Simulation summary

- Mg3Sn5O8 (magnesium tin oxide) (Cmm2): HLE17 (remark: doubtful) hole conductivity effective mass (directional harmonic mean) 0.823 m₀
- ordered Ba0.5Ca0.5MoO4 (I-4): GGA-PBEsol (remark: doubtful) hole conductivity effective mass (directional harmonic mean) 2.458 m₀
- chlorothiodithiazyl chloride (P21), nanosheet, thickness of 2 layers: rVV10 hole conductivity effective mass (directional harmonic mean) 2.004 m₀
- In2Po5 (C2/m), nanosheet, 1L: rVV10 hole conductivity effective mass (directional harmonic mean) 1.281 m₀
- NaIBr3 (P-1): r²SCAN hole conductivity effective mass (directional harmonic mean) 1.501 m₀
- ordered Mg0.5Cd0.25Hg0.25Se (Cm): GGA-PBEsol hole conductivity effective mass (directional harmonic mean) 0.272 m₀, Hill-averaged shear modulus GH 14.72 GPa, E_VRH 40.15 GPa, Hill-averaged Poisson ratio 0.364, isotropic aggregate VP 3.649 km/s
- ordered AgAl0.75Ga0.25Se2 (P1): r²SCAN hole conductivity effective mass (directional harmonic mean) 0.474 m₀, energy relative to the composition-weighted average of AgAlSe2 and AgGaSe2 in their Pna21 forms 0.717 meV per atom
- In6TeS2Se3 (Cm), nanosheet, 1L: r2SCAN+D3(BJ) hole conductivity effective mass (directional harmonic mean) 0.316 m₀
- ordered Sc0.25In0.25Al0.5N (C2/m): r2SCAN+rVV10 (remark: doubtful) hole conductivity effective mass (directional harmonic mean) 0.571 m₀
- ordered Na0.5Li0.5BeAs (P-3m1): GGA-PBEsol hole conductivity effective mass (directional harmonic mean) 0.352 m₀, Hill-averaged shear modulus GH 36.64 GPa, E_VRH 87.65 GPa, single-crystal elastic constant C11 174.6 GPa, single-crystal elastic constant C12 40.81 GPa
- KScSeS (C2/m): r²SCAN hole conductivity effective mass (directional harmonic mean) 0.458 m₀, Hill-averaged shear modulus GH 31.40 GPa, E_VRH 77.51 GPa, Hill-averaged Poisson ratio 0.234, isotropic aggregate VP 5.238 km/s, transverse acoustic velocity vT in polycrystalline form 3.085 km/s
- ordered MgGa0.5AlIn0.5O4 (Cm): r²SCAN (remark: doubtful) hole conductivity effective mass (directional harmonic mean) 1.945 m₀